Formula, Space group, Case, Method, Remark, Result
hcp Co, #194, "vanadium substitutional, 1 in every 36 substituted", GGA-PBEsol, doubtful, unit-cell parameter a 2.460 angstrom; c 3.968 angstrom; mean dopant-site bond length (CN = 12) 2.465 angstrom; lattice volume change on a per-atom basis 0.165 %
WTi2SiC4, #6, "germanium at the carbon position (next to 1 Si, 2 Ti and 1 W), 1 in every 16 substituted", r²SCAN, -, unit-cell parameter a 5.784 angstrom; b-axis length 3.245 angstrom; c 10.85 angstrom; mean dopant-site bond length (CN = 4) 2.413 angstrom; lattice volume change on a per-atom basis 3.132 %
CoFe, #164, "gold at the cobalt position (site 2 of 3), 1 in every 18 substituted", r²SCAN+rVV10, -, density of states N(E) averaged over approximately E_F ± 0.4 eV 0.451 states/eV per atom; spin polarisation near the Fermi level -47.00 %; total spin moment per cell 83.36 μ_B; largest atomic spin magnetic moment 3.064 μ_B
Sc4InN3, #194, "tantalum at the scandium position (3-fold site), 1 in every 24 substituted", r²SCAN, -, unit-cell parameter a 3.222 angstrom; c 25.06 angstrom; mean dopant-site bond length (CN = 3) 2.095 angstrom; lattice volume change on a per-atom basis -0.699 %
La2NiPtSn, #6, -, r²SCAN, -, density ρ 8.958 g/cm3; average nearest-neighbour interatomic distance 2.811 angstrom; average bond length from Ni to its 9 closest atoms 2.943 angstrom; average bond length from Pt to its 9 closest atoms 2.967 angstrom
TaV2Ir3Rh3Co3, P-1, -, r²SCAN, -, heat of formation -0.4 eV atom⁻¹
La6Sc3CoPt5, #12, widely separated impurity pair, r²SCAN, -, density of states N(E) averaged over approximately E_F ± 0.4 eV 0.943 states/eV per atom; defect pairing energy (negative when pairing is favourable) -0.001 eV
MgBePb2P4, #82, -, HSE, -, theoretical E_gap 0.9 eV
PtSSe, #164, "free-standing 2D crystal, 2-layer", rev-vdW-DF2, -, cleavage energy 0.5 J m⁻²
AsP, #10, "free-standing 2D crystal, 1L", HSE06+BSE, -, binding energy E_bind of the lowest momentum-direct exciton 0.689 eV; photon energy of the first optically allowed exciton resonance 1.981 eV
CdAl4Sb4S, #160, -, B1WC, -, theoretical largest energy gap near the Fermi level 1.391 eV; theoretical E_gap (HOMO-LUMO) 1.391 eV
CaZn2Bi2, #164, "(10-11) surface, 3.5-Å-thick slab", r²SCAN+SOC, -, ionization energy 3.9 eV
FeIr2Pd, #160, -, HSE, -, density of states N(E) averaged over approximately E_F ± 0.2 eV 0.791 states/eV per atom; spin polarisation near the Fermi level 0.69 %; largest atomic spin magnetic moment 3.288 μ_B
TaW, #227, -, GGA-PBEsol, -, density of states N(E) averaged over approximately E_F ± 0.2 eV 0.701 states/eV per atom; Fermi velocity averaged over the Fermi surface 6.905 10⁵ m/s
Ga2Al2P3Sb, #156, "neutral antimony vacancy, 32-atom supercell, elemental reference states", r²SCAN, doubtful, ΔE_f 2.2 eV
CoFeNiO4, #74, "manganese at the nickel position, 1 in every 4 substituted", r²SCAN, -, density of states N(E) averaged over approximately E_F ± 0.4 eV 0.276 states/eV per atom; spin polarisation near the Fermi level -10.93 %; total spin moment per cell 42.93 μ_B; largest atomic spin magnetic moment 3.857 μ_B